compound  case  method  remark  lg(δD) for surface mass transport, δD in cm³/s, T = 100 °C, stoichiometric crystal  lg(δD) for surface mass transport, δD in cm³/s, T = 300 °C, stoichiometric crystal  lg(δD) for surface mass transport, δD in cm³/s, T = 400 °C, stoichiometric crystal
Ni adatom on Si-terminated fluorite NiSi2(111)  ideal surface with the energetically preferred termination  r²SCAN + transition-state theory with r²SCAN vibrations  this method missed its lab check on pure metals' adatoms; which defect holds an off-stoichiometry is unsure; a lower path may exist; this ideal face wouldn't be stable in equilibrium  -49.9  -35.2  -31.1